Calculated properties

crystal & space group & case & method & remark & segregation energy E_seg (negative if favourable) in locally hexagonal stacking, 1.0 Å from the fault centre on the anion-face side [eV] & relative energy of the site with local cubic stacking 1.6 Å from the fault midplane on the cation-face side [eV] \\
\hline
BP & F-43m & Be solute atom at an B lattice site, coherent TB on (111),, polar rotation twin boundary, defect charge -1, with respect to the same defect in the bulk on the lower-energy side & PBEsol on rescaled r2SCAN geometries (VASP) & not checked against measurements; uncertain by about 0.005 eV from the potential step across the fault & -0.025 & -0.050 \\